DFT results

## VMnB4 (Pmmm)
GGA-PBEsol results
density of states N(E) averaged over approximately EF ± 0.4 eV: 0.455 states/eV per atom
near-EF spin polarization: 6.59 %
highest spin magnetic moment among all atomic sites: 1.665 Bohr magnetons

## AuNiO2 (P6_3/mmc, hexagonal), neutral O monovacancy, 32-atom cell
GGA-PBEsol results
remark: doubtful
average outward displacement of the defect's nearest neighbors: -0.143 Å
largest host-atom relaxation distance: 0.418 Å